Task: estimate the r2SCAN + a Boltzmann size-effect model result for rock salt tin monophosphide (Fm-3m) (grain-boundary-free, perfectly rough surfaces (p = 0), orientationally averaged) (remark: not checked against measurements; its bulk resistivity comes from a calculation that missed its lab check).
Answer: square-wire resistivity at 295 K and 5 nm linewidth 28.5 μΩ cm, square-wire resistivity at 295 K and 10 nm linewidth 18.5 μΩ cm, square-wire resistivity at 295 K and 20 nm linewidth 13.5 μΩ cm and square-wire resistivity at 295 K and 50 nm linewidth 10.7 μΩ cm